compound	system	method	remark	result
CaMgSi$_{2}$O$_{6}$ in non-crystalline form	reaction Si-O + HF → Si-F + H-O of one molecule with one Si-O bond, initial state, molecule next to a typical 1.67 Å bond, attacked Si [4 O], leaving O [2 Si, 1 Ca, 88° and 111° to the bond]	r2SCAN+rVV10	a learned potential made the glass; other bonds change too	Si(attacked)–O(leaving) distance 1.68 angstrom; Si–F_mol distance at the attacked Si 3.59 angstrom; internuclear distance r from the transferred H to the F of the attacking molecule 1.05 angstrom; internuclear distance r from the migrating H to the leaving-group O 3.12 angstrom
Hf$_{2}$Si$_{2}$O$_{5}$N$_{2}$ in non-crystalline form	reaction Si-O + H2 → Si-H + H-O of one molecule with one Si-O bond, pre-reactive complex, one typical scissile bond (1.63 Å), attack at Si bearing 1 O and 3 N, leaving-group O attached to 2 Si, angle at O of 132°	r2SCAN+rVV10	a learned potential made the glass	Si(attacked)–O(leaving) distance 1.63 angstrom; distance between the attacked Si and the attacking H of the molecule 3.61 angstrom; internuclear distance r between the attacking and transferred H atoms of the molecule 0.76 angstrom; internuclear distance r from the migrating H to the leaving-group O 2.74 angstrom
borosilicate glass (Si$_{30}$B$_{8}$O$_{72}$ model, Si:B = 15:4)	reaction Si-O + HCl → Si-Cl + H-O of one molecule with one Si-O bond, after reaction at a typical 1.62 Å bond between the Si under attack (4 O neighbors) and the leaving O (2 Si neighbors, bond angle 151°)	r2SCAN+rVV10	the glass is a bond-switching model	Si(attacked)–O(leaving) distance 3.03 angstrom; Si–Cl_mol distance at the attacked Si 2.03 angstrom; internuclear distance r from the transferred H to the Cl of the attacking molecule 2.58 angstrom; internuclear distance r from the migrating H to the leaving-group O 0.97 angstrom
fluorosilicate glass (SiOF) with 7% F (modelled as Si36F8O68)	reaction Si-O + HBr → Si-Br + H-O of one molecule with one Si-O bond, at one 1.59 Å bond picked as typical, with the attacked Si bonded to 1 F and 3 O, and the leaving O to 2 Si at an angle of 153° to the bond, in the product	r2SCAN+rVV10	the glass is a bond-switching model; the attacked bond doesn't fully break	Si(attacked)–O(leaving) distance 1.80 angstrom; Si–Br_mol distance at the attacked Si 2.26 angstrom; internuclear distance r from the transferred H to the Br of the attacking molecule 3.98 angstrom; internuclear distance r from the migrating H to the leaving-group O 0.98 angstrom
Si$_{28}$B$_{6}$P$_{4}$O$_{75}$ glass (a borophosphosilicate with Si, B and P in the atomic proportions 14:3:2)	reaction Si-O + HCl → Si-Cl + H-O of one molecule with one Si-O bond, after reaction at a typical 1.6 Å bond between the Si under attack (4 O neighbors) and the leaving O (2 Si neighbors, bond angle 138°)	r2SCAN+rVV10	the glass is a bond-switching model; the attacked bond doesn't fully break	Si(attacked)–O(leaving) distance 1.81 angstrom; Si–Cl_mol distance at the attacked Si 2.19 angstrom; internuclear distance r from the transferred H to the Cl of the attacking molecule 2.45 angstrom; internuclear distance r from the migrating H to the leaving-group O 1.08 angstrom
La$_{2}$Si$_{2}$O$_{7}$ in non-crystalline form	reaction Si-O + HCl → Si-Cl + H-O of one molecule with one Si-O bond, at one 1.63 Å bond picked for a low product, with the attacked Si bonded to 4 O, and the leaving O to 1 Si and 3 La at angles of 86°, 89° and 155° to the bond, in the product	r2SCAN+rVV10	a learned potential made the glass; other bonds change too; the molecule falls apart with no barrier	Si(attacked)–O(leaving) distance 3.53 angstrom; Si–Cl_mol distance at the attacked Si 2.13 angstrom; internuclear distance r from the transferred H to the Cl of the attacking molecule 2.83 angstrom; internuclear distance r from the migrating H to the leaving-group O 0.97 angstrom
a-SiOₓ (x = 1.75, Si$_{40}$O$_{70}$ model)	reaction Si-O + H2 → Si-H + H-O of one molecule with one Si-O bond, after reaction at a typical 1.62 Å bond between the Si under attack (4 O neighbors) and the leaving O (2 Si neighbors, bond angle 125°)	r2SCAN+rVV10	the glass is a bond-switching model	Si(attacked)–O(leaving) distance 2.35 angstrom; distance between the attacked Si and the attacking H of the molecule 1.45 angstrom; internuclear distance r between the attacking and transferred H atoms of the molecule 2.06 angstrom; internuclear distance r from the migrating H to the leaving-group O 0.97 angstrom